First-principles data

r2SCAN+U+rVV10 predicts that K2VBr4Cl2 (C2/m) has a mean electron mass of 2.90 m_e.
r2SCAN+rVV10 predicts that Cs3Pr2SmSe6 (C2/m) has a mean electron mass of 0.49 m_e.
r²SCAN gives CaNbVO6 (P-31c) a mean electron mass of 6.60 m_e.
r2SCAN+rVV10 gives Ba3SrTe4 (Cmmm) a mean electron mass of 0.39 m_e.
r2SCAN+rVV10 predicts that Al(SH)Se (Cm) has a mean electron mass of 0.43 m_e.
r2SCAN+rVV10 gives Cs2PbZn2S4 (C2/m) a mean electron mass of 0.51 m_e.
Measurements on PbSe (Fm-3m) find an electron mass of 0.3 m_e (density-of-states). HSE06+SOC predicts that rock-salt PbSe (Fm-3m) has a mean electron mass of 0.07 m_e.
r²SCAN gives CaHg4F10 (I4/m) a mean electron mass of 0.41 m_e.
r²SCAN predicts that SrBi2Al2O7 (R32) has a mean electron mass of 0.90 m_e.
r²SCAN predicts that Na3LiPu2S6 (C2/m) has a mean electron mass of 13.00 m_e.
r2SCAN+U+rVV10 gives MnInCl6 (C2) a mean electron mass of 2.90 m_e.
r²SCAN predicts that Pb2SnO4 (lead-tin yellow type I) (P4_2/mbc) has a mean electron mass of 0.35 m_e.